Computed values

Compound; Space group; System; Theory; Result
Fe2Co7Ni; P3m1; +4.5% biaxial strain in the (0001) plane, other dimensions held; GGA-PBE; magnetization M 1.78 μB per atom
orthorhombic Ag3Cu3Sn2 intermetallic; Amm2, No. 38; biaxially strained by -1% in the (010) plane; GGA-PBE; "electronic DOS in a window of about ±0.2 eV centered on the Fermi energy 0.297 states/eV per atom; average in-plane stress (tensile positive) -0.849 GPa"
rhombohedral Ba3Au2 intermetallic; R-3, No. 148; biaxially strained by -1% in the (0001) plane; GGA-PBEsol; "electronic DOS in a window of about ±0.4 eV centered on the Fermi energy 0.850 states/eV per atom; energy difference ΔE with respect to the unstrained lattice 0.637 meV per atom; average in-plane stress (tensile positive) -0.304 GPa"
orthorhombic ZnInAlO4 (zinc indium aluminum oxide); Imma, No. 74; -; r²SCAN; "a 5.907 Å; b lattice parameter 6.127 Å; c 8.585 Å; mass density 5.797 g/cc; mean nearest-neighbour distance 1.971 Å; shortest In–X distance (X in the first shell) 2.130 Å"